Simulation summary

Q: What does PBE give for H substituting for O (2-fold site) in Sr2HfZrO6 in I4/m (1 in 18)?
A: The substitution energy is 5.95 eV.

Q: What does PBEsol give for Ge substituting for Al (site 2 of 2) in D022 NbAl3 in I4/mmm (1 in 27)?
A: The substitution energy is 0.39 eV.

Task: estimate the PBEsol result for a Ga dopant on a Zn site in trigonal magnesium zinc oxide (MgZnO$_2$) in P3m1 (+3% biaxial strain in the (0001) plane, 1/9 doping).
Answer: substitution energy -0.08 eV

Task: estimate the PET-OMat-S (machine-learned potential) result for a Sb dopant on a Zr site (site 2 of 2) in orthorhombic Zr$_3$SiO$_8$ in Cmmm (substituted fraction x = 1/6).
Answer: substitution energy 6.64 eV

Q: What does PBE give for a N dopant on an O site (next to 1 Nb and 1 Ti) in tetragonal lead titanium niobium oxide (Pb$_2$TiNbO$_6$) in P4/mmm (substituted fraction x = 1/18) (remark: doubtful: it includes the strain energy of another functional's geometry)?
A: The substitution energy is 2.55 eV.

Task: estimate the PBE result for a Li dopant on a Na site in rhombohedral NaHF$_2$ in R$\bar{3}$m (substituted fraction x = 1/8).
Answer: substitution energy -0.05 eV

Q: What does PBEsol give for a Sn dopant on an As site (next to 4 In) in trigonal In$_5$AlP$_4$As$_2$ in P3m1 (substituted fraction x = 1/8) (remark: doubtful)?
A: The substitution energy is 1.31 eV.

Task: estimate the PBEsol result for Bi substituting for Sn in SnSi7 in Amm2 (1 in 4).
Answer: substitution energy 0.91 eV